{"formula": "fluorinated m-HfO₂(1̄11) at a coverage of 18.3 F atoms nm⁻²", "case": "F atom (bonded to Hf of the surface) of reacted SF4 (split into F3S (with no bond to the surface) and F (on Hf)), surface concentration Γ = 0.76 nm⁻²", "xc": "PBEsol ΔSCF on r2SCAN+rVV10 geometries", "remark": "its lab check passed, but had no case like this; the surface is metastable, as it has a lower form; other products may be lower", "binding energy E_b of the fluorine 1s level with respect to the vacuum level of the surface without adsorbates (calibrated to one measured line) [eV]": 691.43}